Simulation summary

orthorhombic chromium(VI) oxide (Ama2)
functional: r2SCANh
theoretical smallest direct gap: 2.986 eV
lab value: optical gap = 2.0 eV

trigonal B1 Ga1 Sb2 (P3m1)
functional: DFT (PBE)
volume: 23.8 Å³ per atom